First-principles data

According to r2SCAN, monoclinic Cd4S2SeTe (space group Cm) has a bulk modulus B0 of 51 GPa. At the GFN1-xTB (tight binding) level, Al3BP3As (space group Pmm2) (+1% biaxial strain in the (001) plane, other dimensions held) shows an E_strained − E_unstrained of 2.078 meV/atom and an average in-plane stress (σxx + σyy)/2 (tensile > 0) of 1.692 GPa. At the r2SCAN level, rhombohedral Zn5SSe3Te (space group R3m) (remark: without LO-TO splitting) shows a highest-frequency Γ mode without LO–TO splitting of 319 cm-1. According to PBEsol, orthorhombic Ca2P (space group Pnnm) has an electronic DOS in a window of about ±0.2 eV centered on the Fermi energy of 0.916 states/eV per atom, an intraband plasma frequency ωp (isotropic average) of 2.421 eV and a direction-averaged ρλ of 22.93 10⁻¹⁶ Ω m². At the HSE06+D3(BJ) level, ZnN2F2 (space group C2/m) (at 0.5 GPa) shows a theoretical smallest valence-to-conduction band gap at the same k-point of 7.378 eV. According to HSE06, SrAlGaB2O7 (space group R3) (+3% biaxial strain in the (0001) plane, other dimensions held) has a lowest zone-center optical phonon frequency (negative if imaginary) of 62.26 cm-1. According to LDA, rhombohedral Li4ZnN2 (space group R-3m) has an average volume per atom of 10 Å³/atom. According to HSE06, orthorhombic Pb4O2F2IBr (space group Cmm2) has an average distance from Br to its 20 nearest neighbors of 3.875 Å. According to r2SCAN, orthorhombic Ba2SrO3 (space group Cmcm) has a low-frequency dielectric constant of 20. According to PBEsol, rhombohedral Ir4As4Se3S (space group R3) has a low-frequency dielectric constant of 21. According to RPA@r2SCAN, trigonal SnSSe (space group P-3m1) has a formation energy per atom of -0.5 eV per atom. According to CAM-B3LYP, tetragonal LiIn2SbTe2 (space group I-4m2) has a theoretical band gap Eg of 3.4 eV. At the CAM-B3LYP level, zinc-blende indium phosphide (-1.5% biaxial strain in the (110) plane) shows a theoretical smallest valence-to-conduction band gap at the same k-point of 3.817 eV. Experiment gives unstrained InP (F-43m) a band gap of 1.35 eV (300 K). According to HSE06, orthorhombic MnPtNi4 (space group Cmmm) has a net spin moment of 1.3 Bohr magnetons per atom. According to r2SCAN, tetragonal Ga5P2Sb3 (space group I-4m2) (remark: without LO-TO splitting) has a highest-frequency Γ mode without LO–TO splitting of 338 cm-1. At the HSE06 level, hcp iron (-1.5% biaxial strain in the (11-20) plane) shows a lowest zone-center optical phonon frequency (negative if imaginary) of 265.4 cm-1.